First-principles data

| formula | space group | functional | calculated band gap E_g [eV] |
|---|---|---|---|
| Sc3FeO | Pm-3m, cubic | hybrid DFT (HSE06) | 0.0 |